Relaxed structures from a DFT study of an O vacancy near the interface of amorphous La2O3 on amorphous HfO2

They can include metastable forms and reference structures, such as a clean host or a free molecule. Learned potentials proposed many of the starting structures, and made any amorphous part.

A periodic cell (Hf80La72O267, charge -2), relaxed in HSE06:
419
Lattice="11 11 0 -11 11 0 0 0 24.8596" pbc="T T T"
La 1.852 9.229 0.075
La 1.83 20.056 0.065
La 1.253 4.679 0.259
O 4.134 6.098 0.307
Hf -1.347 7.119 0.348
La 1.245 15.698 0.335
O 4.413 17.147 0.293
Hf -1.302 18.2 0.291
O -2.754 13.164 0.371
O 8.279 13.153 0.371
O 0.553 7.396 0.883
La -3.422 10.551 0.863
La 7.571 10.626 0.867
O -10.314 10.827 0.858
O 0.639 10.927 0.876
O 0.652 18.194 1
La -6.619 12.927 1.078
La 4.36 12.945 1.103
O -2.234 19.592 1.336
O -2.167 8.535 1.429
La -3.373 15.344 1.444
O 0.324 3.022 1.461
La -3.379 4.336 1.451
O 0.259 14.087 1.521
O -5.104 8.556 1.573
O -1.522 5.662 1.753
O 5.666 8.11 1.845
O -1.632 16.803 1.763
O -8.137 8.553 2.068
O 2.751 8.767 2.055
O -4.977 11.574 2.253
O 5.976 11.555 2.264
O -7.2 14.732 2.404
O 3.691 14.797 2.363
La 4.102 5.939 2.849
La 4.045 16.975 2.832
La -10.207 11.775 2.949
O -4.615 5.697 3.033
La 0.784 11.77 2.991
O -4.594 16.575 3.125
La 4.544 9.74 3.228
La -6.455 9.755 3.189
O -7.732 11.8 3.154
O 3.256 11.856 3.178
La 0.815 7.946 3.327
La -3.283 18.621 3.32
La -3.286 7.694 3.395
La 0.854 18.914 3.383
O -2.854 3.449 3.529
O -1.468 11.159 3.48
O 9.538 11.225 3.473
O -2.767 14.439 3.55
La -0.342 4.248 3.655
O 1.602 5.858 3.73
La -0.395 15.265 3.696
O 1.628 16.841 3.877
La -3.403 12.236 3.987
La 7.566 12.221 4.006
O -1.264 18.86 4.446
O 1.027 2.574 4.518
O -1.26 7.861 4.468
O -4.436 9.329 4.499
O 6.617 9.338 4.472
O -9.903 10.011 4.465
O 1.101 10.001 4.5
O 0.982 13.582 4.538
La -7.491 13.73 4.539
La 3.464 13.777 4.541
O -7.172 8.233 5.018
O 3.872 8.212 5.011
O 4.313 15.955 5.011
O 4.29 4.918 5.062
La -4.39 4.52 5.211
O -5.183 13.25 5.272
O 5.79 13.281 5.266
La -4.372 15.498 5.252
La 9.881 10.059 5.644
La -1.11 10.059 5.679
O -0.922 4.36 5.829
O -3.672 6.643 5.805
O -3.667 17.633 5.82
O -0.956 15.367 5.881
La -8.346 10.428 6.206
La 2.656 10.463 6.226
O -2.565 11.846 6.175
O 8.411 11.844 6.171
La 2.635 6.381 6.332
La 2.599 17.372 6.317
O 0.688 7.587 6.546
La -5.322 8.233 6.507
La 5.738 8.265 6.478
O 0.682 18.636 6.517
La -1.387 6.537 6.607
La -1.396 17.567 6.612
O -8.143 12.915 6.743
O 2.847 12.939 6.736
La 0.548 2.619 6.886
La 0.524 13.633 6.905
O -5.922 10.448 7.122
O 5.079 10.468 7.109
O -10.421 10.847 7.153
O 0.585 10.853 7.179
La -4.433 12.219 7.399
La 6.561 12.239 7.41
O 1.697 4.516 7.646
O 1.683 15.529 7.649
O -1.859 8.791 7.667
O -1.885 19.808 7.652
O -7.965 8.728 7.845
O 3.03 8.743 7.833
O 4.297 5.82 7.923
O 4.299 16.827 7.901
O -4.54 14.491 8.032
O 6.452 14.506 8.028
La -7.083 14.493 8.275
La 3.914 14.501 8.281
La 0.645 8.841 8.53
La 0.64 19.857 8.525
O -1.373 5.907 8.894
O -1.382 16.949 8.905
O -5.091 8.153 9.086
O 5.914 8.159 9.082
O 0.489 2.366 9.311
La 4.346 9.97 9.347
O 0.502 13.368 9.319
La -6.66 9.973 9.355
O -3.56 11.266 9.515
O 7.431 11.269 9.522
La -3.277 4.792 9.587
O -6.55 12.355 9.587
O 4.449 12.358 9.582
La -3.274 15.799 9.584
La -2.956 8.989 9.662
La 8.046 8.983 9.663
La 0.586 4.913 9.881
La 0.57 15.925 9.892
La 3.973 6.646 9.976
O 1.703 7.092 10.01
O -8.919 10.33 10.023
O 2.09 10.327 10.026
La 3.957 17.651 9.96
O 1.688 18.099 10.008
La -1.286 12.008 10.205
La 9.709 12.004 10.211
O 2.886 4.039 10.364
O -0.762 9.637 10.372
O 2.892 15.07 10.355
O -0.764 20.631 10.371
O -1.89 3.348 10.573
O -1.859 14.377 10.565
La -8.869 12.444 10.701
La 2.137 12.435 10.705
O -5.109 15.094 11.145
O 5.894 15.076 11.155
La -4.89 12.793 11.298
La 6.125 12.78 11.31
O -7.083 8.594 11.555
O 3.926 8.595 11.558
O -3.149 5.942 11.748
O -3.154 16.948 11.749
La 1.324 8.85 11.757
La 1.319 19.851 11.759
O -2.661 12.194 12.132
O 0.085 1.351 12.21
O 8.346 12.177 12.15
O 0.078 12.348 12.203
O 4.427 5.916 12.325
O -3.352 9.544 12.324
O 7.651 9.54 12.335
O 4.437 16.915 12.315
O 0.926 4.673 12.397
O -0.215 7.139 12.366
O -7.169 12.681 12.38
O 3.839 12.68 12.379
O 0.925 15.665 12.393
O -0.214 18.131 12.368
La 3.155 14.96 12.735
La 3.144 3.956 12.753
Hf -4.626 5.15 12.832
Hf -4.635 16.159 12.831
La -1.392 3.229 12.889
La -1.392 14.241 12.884
La -2.334 7.679 13.101
La -2.331 18.679 13.103
O -8.976 10.718 13.226
O 2.025 10.722 13.219
Hf -6.757 7.713 13.318
Hf 4.242 7.719 13.324
O -3.796 14.328 13.362
O 7.213 14.317 13.371
O 2.239 18.47 13.548
O 2.236 7.479 13.551
Hf -2.969 10.983 13.621
Hf 8.035 10.97 13.646
O -4.986 11.783 13.585
O 6.02 11.779 13.604
O -4.764 7.195 13.672
O 6.235 7.201 13.675
Hf 0.731 6.177 13.801
Hf 0.736 17.168 13.799
Hf -7.15 11.386 13.999
Hf 3.851 11.393 14.002
Hf 0.396 0.578 14.135
O -1.147 9.887 14.114
O 9.863 9.884 14.124
Hf 0.394 11.577 14.123
O -6.599 9.453 14.412
O 4.397 9.459 14.416
O -1.429 12.515 14.545
O -5.797 15.379 14.467
O 5.212 15.371 14.463
O -1.422 1.513 14.558
O 1.336 2.275 14.608
O 1.324 13.272 14.599
O -0.416 4.574 14.704
O -0.424 15.579 14.704
O -3.099 5.842 14.838
O 2.39 16.012 14.848
O -3.096 16.857 14.848
O 2.387 5.032 14.862
O -0.69 7.251 15.021
Hf -4.717 13.47 14.957
Hf 6.293 13.458 14.97
O -0.681 18.251 15.028
O -6.802 12.984 15.089
O 4.204 12.989 15.091
O -3.345 8.955 15.442
O 7.642 8.984 15.437
O -6.545 7.065 15.461
O 4.46 7.076 15.47
Hf -4.452 7.115 15.747
O -3.523 11.767 15.658
O 7.491 11.766 15.686
Hf 6.561 7.143 15.753
Hf 1.129 3.714 15.944
O -8.285 10.868 15.912
O 2.717 10.883 15.908
Hf 1.12 14.705 15.942
O -2.939 3.309 16.084
Hf 4.125 4.905 16.124
Hf -1.276 8.942 16.059
O -2.954 14.299 16.067
Hf 4.119 15.875 16.107
Hf -1.281 19.945 16.076
Hf -1.601 5.448 16.151
O -0.016 11 16.176
O 10.986 11.011 16.19
Hf -1.581 16.508 16.154
Hf -7.053 9.112 16.41
Hf 3.944 9.118 16.412
O -5.884 11.016 16.495
O 5.119 11.019 16.505
Hf 9.287 12.442 16.713
Hf -1.736 12.462 16.683
O 2.897 14.42 16.849
O 2.905 3.44 16.857
O 0.406 5.664 16.868
O 5.448 14.031 16.878
O -5.558 14.059 16.861
O 0.434 16.65 16.851
Hf -4.171 10.251 17.025
O -0.309 2.923 17.142
O -2.292 7.193 17.056
Hf 6.823 10.263 17.07
O -0.313 13.908 17.144
O -2.299 18.239 17.054
O -5.07 5.571 17.182
O 2.222 8.388 17.176
O -5.247 8.453 17.204
O 5.747 8.468 17.216
Hf -7.223 12.539 17.179
Hf 3.768 12.523 17.186
O -5.063 16.599 17.198
O 2.249 19.385 17.21
O -2.179 10.444 17.416
O 8.823 10.407 17.444
O 3.357 6.057 17.628
Hf -9.548 10.356 17.571
Hf 1.441 10.35 17.558
O 3.354 17.022 17.608
O -0.159 8.949 17.741
O -0.131 19.947 17.733
Hf -3.896 14.696 17.852
Hf 7.108 14.659 17.881
O -2.243 4.885 18.046
O -9.138 12.384 18.037
O 1.847 12.377 18.041
O -2.248 15.919 18.029
O -3.129 12.835 18.204
O 7.874 12.796 18.215
Hf 1.436 6.593 18.297
O -7.506 10.341 18.281
O 3.479 10.321 18.269
Hf 1.433 17.578 18.299
O -0.867 1.044 18.983
O 1.423 4.52 18.99
Hf -6.182 6.237 18.96
Hf 4.845 6.305 18.981
O -4.734 10.309 18.978
O 6.254 10.322 19.031
O -0.909 12.074 19.048
O 1.432 15.495 18.997
Hf 0.584 2.637 19.148
O -6.357 12.718 19.135
Hf -2.121 6.528 19.179
O -2.534 8.515 19.222
O 4.612 12.676 19.15
Hf 0.575 13.633 19.159
O 8.497 8.496 19.301
Hf -1.171 10.033 19.313
Hf 9.858 10.007 19.331
Hf -2.106 17.511 19.25
O -4.161 6.519 19.597
O -0.153 6.938 19.636
O -10.069 10.307 19.602
O 0.888 10.339 19.568
O -4.16 17.588 19.638
O -0.129 17.89 19.58
O 4.474 4.597 19.836
O 4.471 15.534 19.825
Hf -6.493 10.829 19.94
O 7.04 14.417 19.872
O -3.95 14.471 19.852
Hf 4.447 10.78 19.983
O 2.764 17.6 20.048
O 2.72 6.651 20.052
O -6.215 7.935 20.073
O 4.794 7.977 20.119
Hf -4.323 8.611 20.143
Hf 6.703 8.675 20.23
O -1.037 3.238 20.315
Hf -2.566 12.89 20.337
O -1.046 14.292 20.326
Hf 8.448 12.806 20.37
O 1.746 2.624 20.814
Hf 2.447 4.689 20.811
O 8.624 10.743 20.822
O -2.48 10.797 20.793
O 1.72 13.6 20.832
Hf 5.265 13.825 20.79
Hf -5.705 13.898 20.805
Hf 2.437 15.664 20.825
O 3.099 9.639 21.111
O -0.689 9.096 21.226
O -7.785 9.689 21.178
O -0.586 19.967 21.216
O -1.946 5.831 21.279
O -1.92 16.879 21.32
O -5.222 9.966 21.4
O 0.645 5.201 21.498
Hf -9.722 9.896 21.488
Hf 1.192 9.933 21.467
O 5.673 9.968 21.476
O 0.652 16.183 21.515
O -6.844 12.081 21.647
O -4.271 12.709 21.61
O 6.723 12.667 21.611
O 4.086 12.053 21.668
Hf -7.352 7.63 21.838
O -3.429 7.927 21.79
Hf -0.198 7.011 21.927
Hf 3.6 7.653 21.868
O 7.527 8.102 21.925
O -7.258 14.518 22.02
O 3.733 14.489 22.022
Hf -0.144 17.983 22.065
Hf -0.89 4.031 22.268
Hf -0.924 15.075 22.291
O 6.13 15.207 22.323
O 1.663 19.048 22.321
O -1.916 2.207 22.409
O 1.494 8.103 22.394
O -1.95 13.271 22.426
O -4.841 15.225 22.364
O 3.007 5.829 22.542
Hf -3.634 5.925 22.521
Hf -2.436 9.566 22.523
O -9.917 11.432 22.646
O 3.029 16.818 22.565
O -5.595 6.658 22.702
Hf 8.964 9.322 22.659
O 1.075 11.426 22.689
Hf -3.568 17.15 22.685
O 5.377 6.717 22.752
Hf -8.504 13.007 22.789
Hf 2.468 13.002 22.808
Hf -6.026 10.695 23.112
Hf 4.935 10.664 23.208
O 0.634 3.103 23.351
O -2.598 4.383 23.441
O -1.297 8.086 23.373
O 0.631 14.139 23.367
Hf 7.258 13.539 23.48
Hf -3.773 13.618 23.488
Hf 4.541 4.77 23.616
O 3.909 8.771 23.623
O -2.581 15.475 23.56
Hf 4.519 15.744 23.618
O -0.389 5.742 23.661
O -6.899 8.793 23.651
O -0.308 16.777 23.715
O -0.413 19.607 23.728
O -4.315 9.422 23.832
O 8.846 10.825 23.843
O -1.927 10.749 23.939
O -7.64 11.578 24.092
O 6.278 9.451 24.232
O 3.316 11.577 24.17
O -4.947 11.982 24.157
O 5.995 12.046 24.177
O 3.071 3.353 24.351
O 3.083 14.373 24.369
La -0.528 1.385 24.521
O -3.576 6.618 24.458
La -0.568 12.492 24.576
Hf -5.327 7.731 24.65
Hf 5.453 7.676 24.785
O -5.176 14.6 24.824
O 5.868 14.636 24.798
